First-principles data

Task: estimate the r2SCAN result for SrCuN in C2/c.
Answer: mean Bader charge (Sr) 1.44 e, mean Bader charge (Cu) 0.17 e and mean Bader charge (N) -1.61 e

Q: What does r2SCAN give for La2Pd4Sb3As in P-4m2?
A: The permittivity at 633 nm (ε1) is 2.5 and the permittivity at 633 nm (ε2) is 15.